Task: estimate the PBE0-D3(BJ) result for the gas-phase reaction ReH(CO)5 → Re(CO)5 + H.
Answer: r(Re-H), leaving ligand, reactant geometry 1.726 Å, total Mayer-Wiberg bond order to the leaving ligand 0.51, relaxed bond force constant k_relaxed for the bond that dissociates 209 N/m, net charge on the dissociating ligand in the undissociated reactant from Bader analysis -0.28 e and electronic dissociation energy to unrelaxed fragments 314 kJ mol⁻¹